CH2CH(CH2)NH2* → CH2CH(CH2)NH* + H* on the Al-terminated NiAl(100) surface was studied in harmonic transition-state theory on rev-vdW-DF2 (remark: this method missed its lab check on barriers), where its log10(kf/s⁻¹) at 200 °C equals 2.1, its log10(kf/s⁻¹) at 300 °C equals 4.0, its log10(kf/s⁻¹) at 400 °C equals 5.4 and its log10 of the reverse rate constant in s⁻¹ at 300 °C, per site at unit coverages equals -4.8.
Within r²SCAN molecular dynamics, the recoil ejection of Br from the surface of pristine Al(111) after an uptake of 4.8 Br atoms nm⁻² (kick along the outward normal to the Br atom, which has 1 Br-Al bond to the surface and is outermost, 0.83 nm² cell at 0 K, one trajectory after a recoil of 3.912 eV, the departing fragment being the kicked atoms with any ligands that hung on them, less any that have broken away) is found to have a Δz of the departing fragment at 16.99 fs of 0.52 Å, a Δz of the departing fragment at 36.05 fs of 1.05 Å, a Δz of the departing fragment at 57.65 fs of 1.56 Å, a Δz of the departing fragment at 81.03 fs of 2.02 Å, a Δz of the departing fragment at 108.3 fs of 2.50 Å and a Δz of the departing fragment at 143.36 fs of 3.01 Å.
Adsorbed atomic B on the (111) surface of Cu (Fm-3m) (unreconstructed, with the A step (close-packed, with a square microfacet), on the vicinal (557) surface with terraces 12.4 Å wide, one B per 7.6 Å of step, with B in the terrace's middle, bonded to 4 Cu of the terrace) was studied in DFT-PBEsol (remark: converged only to about 0.04 eV), where its work function minus that of the bare surface equals 0.08 eV.
Within PBEsol ΔSCF on HSE06 geometries, a Hf atom (bonded to 6 O at 1.92 to 2.71 Å and 1 Si at 2.60 Å; 2.2 Å from the defect's centre; 1.2 Å into the orthorhombic Hf0.5Zr0.5O2 from the interface) at an O vacancy (charge -2; 0.4 Å into the orthorhombic Hf0.5Zr0.5O2 from the interface) in a stack of o-Hf0.5Zr0.5O2(100) on a-SiO2 (remark: atoms' shifts narrowly missed their lab check; one small model of the interface; the alloy is an ordered stand-in; the frozen core made Hf's shifts 21% too large in test molecules) is found to have a Hf 4f XPS shift relative to the mean line of pristine orthorhombic Hf0.5Zr0.5O2 of -1.57 eV, an initial-state contribution to the Hf 4f core-level shift, referenced to the mean line in defect-free orthorhombic Hf0.5Zr0.5O2 of -1.31 eV and a final-state (screening) component of the Hf 4f binding-energy shift with respect to the mean peak position inside the orthorhombic Hf0.5Zr0.5O2 without the defect of -0.26 eV.
Within DFT-r2SCAN, an O atom (bonded to 3 Ga; 3.33 Å from the defect) at interstitial H (charge -1; as H on metal; nearest metals Zn at 1.6 Å, Ga at 1.7 Å, Ga at 3.0 Å, Ga at 3.1 Å and Ga at 3.6 Å) in amorphous gallium zinc oxide with an atomic Ga:Zn ratio of 5:1 (remark: not checked against measurements; a learned potential made the glass; usually not the lowest form at this charge; without the cell's charged background, about 0.2 eV higher per unit of positive charge; with the core hole its sign may differ) is found to have an initial-state oxygen 1s core-electron binding energy minus its mean value in the film without defects of 0.61 eV and an initial-state oxygen 1s core-electron binding energy minus that of the same atom without the defect of 0.11 eV.
Within r²SCAN ΔSCF, a Sb–Pt defect pair (Sb_{Si}–Pt_{Si}) in silicon-I (charge +1, atom: Si with 1 Pt at 2.34 Å and 3 Si at 2.35 to 2.38 Å, 2.3 Å from the defect) (remark: such values missed their lab check; one k-point can split like atoms by about 0.3 eV; the frozen core may make Si's shifts 10 to 20% too large; less sure, as charge may have moved towards the hole) is found to have a Si 2p core-level shift relative to the perfect crystal of 0.46 eV and a screening contribution to the Si 2p binding-energy shift with respect to the pristine crystal of -0.17 eV.
Within PW6B95-D3(BJ)//ωB97X-D3(BJ), the gas-phase insertion reaction of SiCl2 with SnCl2 giving Sn(SiCl3)Cl is found to have a ΔHr(T = 298 K) of -104.7 kJ mol⁻¹.
Within DD-r²SCAN + one-dimensional multiphonon theory with HSE06 coupling, a vacancy–Te defect pair (V_{As}–Te_{As}) in cubic gallium arsenide (net spin 0 μB at charge +2 and 1 μB at charge +1) (remark: one charge is never the lowest (negative U); one vibration describes it poorly; from an extrapolated curve; other routes probably dominate; such values missed their lab check badly, and real capture can be far faster) is found to have an electron capture cross section by direct multiphonon emission at room temperature for the defect in charge state +2 of 4.1e-15 cm².